A sheet of HfTiSi2Te8 was studied in PET-MAD-S 1.6+D3(BJ) (machine-learned potential), where its formation energy equals -0.4 eV per atom. Co6Pd (100) in C2/m (film thickness 3.9 Å) was studied in DFT (PBEsol), where its magnetization M equals 1.6 Bohr magnetons per atom. BaFe2P2 (101) in I4/mmm (film thickness 14.5 Å) was studied in revPBE (remark: doubtful: it includes the strain energy of another functional's geometry), where its γ_surf equals 1.3 J/m^2. AuLiGa in F-43m was studied in DFT (r2SCAN), where its V/N equals 18 Å^3/atom. Within DFT (PBEsol), a V_B^0 center in LiBO2 (lithium metaborate) in P21/c (32-site supercell) is found to have a total magnetization of the cell of 3 μB and a maximum local spin moment of 0.868 μB. TiTaC2 in R-3m was studied in DFT (PBEsol), where its DOS within ~0.2 eV of E_F equals 0.294 states/eV per atom and its average electron speed at the Fermi level equals 6.818 10⁵ m/s. Y2Sc3InN6 in Pm was studied in B3LYP, where its theoretical E_g equals 2.6 eV. LaB2O4Br in P-1 was studied in MACE-MPA-0 (machine-learned potential), where its G_H equals 33.38 GPa, its polycrystalline Young's modulus (Hill) equals 85.71 GPa, its highest zone-center phonon frequency of the computed cell equals 1406 cm^-1, its Poisson's ratio from the Hill-averaged bulk and shear moduli equals 0.284, its polycrystalline longitudinal sound velocity equals 5.042 km s⁻¹ and its transverse sound velocity v_t of the polycrystalline aggregate equals 2.770 km s⁻¹. Within DFT (PBEsol), a Pd_Ru center in B2 ZrRu (on 1 of 16 sublattice sites) is found to have an a of 3.236 Å, an average nearest-neighbor distance at the 8-coordinate dopant site of 2.825 Å and a ΔV/V (per-atom volumes) of 0.411 %. The (10-10) surface of CoAl2 in P-3m1 (7.1 Å film) was studied in DFT (PBE), where its magnetization M equals 0.5 Bohr magnetons per atom. Co2FeAl (110) in Fm-3m (film thickness 8.0 Å) was studied in DFT (PBEsol), where its magnetization M equals 1.2 Bohr magnetons per atom. Within rVV10, a sheet of PbFCl-type bismuth oxybromide (number of layers: 1) is found to have an ionization potential (IP) of 7.4 eV. Measurements on BiOBr (P4/nmm) find an ionisation energy of 5.94 eV (as-prepared powder, UPS). A V_Se^0 center (site 4 of 4) in WMo2TiSe8 in P-6m2 (vs. pure elements, 36 atoms/cell) was studied in DFT (PBE) (remark: doubtful: it includes the strain energy of another functional's geometry), where its defect formation energy equals 2.8 eV. An In_Sc center in ScAlO3 (scandium aluminate) in R32 (on 1 of 8 sublattice sites) was studied in DFT (PBEsol), where its substitution energy E_sub equals 5.0 eV. Within DFT (r2SCAN), MoSiC2 in P63mc is found to have a lowest zone-centre optic mode frequency (negative when imaginary) of 85.41 cm^-1. Within DFT (PBEsol), HgZnSeTe (11-20) in P3m1 (film thickness 8.6 Å) is found to have an electron affinity χ of 4.3 eV.